Calculated properties

Task: estimate the hybrid DFT (HSE06) result for substitutional N on the Te site (NTe) in zincblende ZnTe (remark: shallow levels aren't counted).
Answer: charge state stable across the entire band gap -1 e

Task: estimate the r²SCAN with HSE06 band edges result for substitutional N on the O site (NO) in K2ZrGe2O7 (C2/c, no. 15) (Wyckoff 4e, x = 0, y = 0.14, z = 0.25) (remark: further charges may be stable).
Answer: (0/3+) defect level above the top of the valence band 1.56 eV, (0/3+) defect level below the bottom of the conduction band 4.38 eV, (-/0) defect level above the top of the valence band 2.36 eV and (-/0) defect level below the bottom of the conduction band 3.58 eV

Task: estimate the DFT (r2SCAN) result for chi-WCo3 (0001) (outermost layer WCo3, subsurface WCo3).
Answer: direction-averaged surface stress (tensile positive) 2.3 N/m

Q: What does hybrid DFT (HSE06) give for Si on Y's site next to a vacancy of O in cubic Y2O3 (Ia-3)?
A: The net spin moment at charge +3 is 0 μ_B, the net spin moment at charge +2 is 1 μ_B, the net spin moment at charge +1 is 0 μ_B, the net spin moment at charge -1 is 0 μ_B and the net spin moment at charge -3 is 0 μ_B.

Q: What does hybrid DFT (HSE06) give for HgZnTe2 (100) (P-4m2, no. 115) (outermost layer a half-occupied layer of ZnTe, subsurface HgTe, from the bulk band edges)?
A: The ionization potential (IP) is 5.5 eV.

Q: What does DFT (r2SCAN) give for LaNi2AsN (112) (Cmcm, no. 63) (outermost layer Ni, subsurface As)?
A: The direction-averaged surface stress (tensile positive) is 0.9 N/m.

Task: estimate the r²SCAN+rVV10 with HSE06 band edges result for substitutional Si on the Al site (SiAl) in Al2SbAs (P-4m2, no. 115) (at the allowed chemical potentials that minimize its formation energy).
Answer: defect formation energy at the valence band maximum (q = +1) 0.07 eV and defect formation energy at the valence band maximum (q = 0) 1.38 eV

Task: estimate the hybrid DFT (HSE06) result for SiTe2 (001) (I-42d, no. 122) (outermost layer 2 Te, subsurface Si, from the bulk band edges).
Answer: conduction band minimum below the vacuum level 4.1 eV

Q: What does DFT (r2SCAN) give for W3Mo (111) (Fm-3m, no. 225) (outermost layer Mo, subsurface W and, on the other side, outermost layer W, subsurface W and W)?
A: The average surface formation energy is 3.63 J m⁻² and the tensile surface stress averaged over both faces and all in-plane directions is 2.2 N/m.

Q: What does hybrid DFT (HSE06) give for a complex of substitutional Y on the Sn site and substitutional Y on the Sn site (YSn–YSn) in romarchite (SnO) (remark: shallow levels aren't counted)?
A: The maximum stable defect charge q is 2 e and the q_min (most negative stable charge) is 0 e.

Q: What does r²SCAN+rVV10 give for CaYCuTe3 (10-1) (P21/m, no. 11) (outermost layer Ca, subsurface Te)?
A: The direction-averaged surface stress (tensile positive) is -0.6 N/m.

Q: What does DFT (r2SCAN) give for P on C's site next to interstitial C in C (Fd-3m)?
A: The complex binding energy for P(C)⁺ + C(i)⁺ → (P(C)-C(i))²⁺ (positive = bound) is 0.01 eV.

Task: estimate the DFT (r2SCAN) result for CaCu2Al5 (011) (Immm, no. 71) (outermost layer Al, subsurface Cu).
Answer: electron work function 4.5 eV

Q: What does hybrid DFT (HSE06) give for Rb2SnAs2 (010) (Ibam, no. 72) (outermost layer Rb, subsurface As, from the bulk band edges)?
A: The ionization potential (IP) is 3.2 eV.

Q: What does hybrid DFT (HSE06) give for the (100) surface of Ti3O3N2 (Cmcm) (ending in Ti3O3N2 over Ti3O3N2, from the bulk band edges)?
A: The ionization potential (IP) is 6.4 eV.

Task: estimate the DFT (r2SCAN) result for TmNi4In (111) (F-43m, no. 216) (outermost layer In, subsurface Ni).
Answer: electron work function 4.5 eV

Q: What does DD-RSH-CAM give for a Zn-site vacancy (VZn) in Zn2GeSiN4 (I-4, no. 82) (2c position, (x, y, z) = (0, 0.5, 0.25))?
A: The (2-/-) defect level above the top of the valence band is 2.26 eV and the (2-/-) defect level below the bottom of the conduction band is 2.32 eV.

Task: estimate the DFT (r2SCAN) result for NiAs-type NiBi (0001) (outermost layer a half-occupied layer of Bi, subsurface Ni).
Answer: direction-averaged surface stress (tensile positive) 1.2 N/m

Q: What does hybrid DFT (HSE06) give for substitutional La on the Ba site (LaBa) in Ba4TiSb4 (P42/nmc, no. 137)?
A: The (0/+) defect level above the top of the valence band is 0.76 eV and the (0/+) defect level below the bottom of the conduction band is 0.33 eV.

Q: What does r²SCAN+rVV10 with HSE06 band edges give for substitutional Cr on the Al site (CrAl) in Cs3Al2Sb3 (P21/m, no. 11) (remark: further charges may be stable)?
A: The ZPL position for hole capture by a center of charge -1 is 0.73 eV, the Franck–Condon shift for hole capture at charge -1 is 0.21 eV, the ⟨ħω⟩ (h⁺ capture, initial q = -1) is 20 meV, the lower bound on the Huang–Rhys factor S for hole capture in charge state -1 is 10.7, the classical barrier for nonradiative hole capture in charge state -1 is 0.33 eV and the peak photon energy emitted if hole capture by the -1 charge state is radiative is 0.52 eV.

Q: What does DFT (r2SCAN) give for Th3N4 (01-15) (R-3m, no. 166) (outermost layer N, subsurface ThN, from the bulk band edges)?
A: The ionization potential (IP) is 3.4 eV.

Task: estimate the DFT (r2SCAN) result for TaFeRu2 (111) (Fm-3m, no. 225) (outermost layer Ru, subsurface Ta).
Answer: electron work function 4.3 eV

Task: estimate the r²SCAN+rVV10 result for C6H2Cl3OTl (001) (C2/c, no. 15) (outermost layer H, subsurface Cl, from the bulk band edges).
Answer: conduction band minimum below the vacuum level 2.4 eV

Q: What does r²SCAN+U give for Co2GeO4 (11-20) (R-3m, no. 166) (outermost layer a half-occupied layer of CoO2, subsurface CoGeO2, from the bulk band edges)?
A: The ionization potential (IP) is 6.2 eV.